Calculated properties

CaCdSi2O6 (C2/c)
functional: DFT-HSE06
calculated band-gap energy: 5.37 eV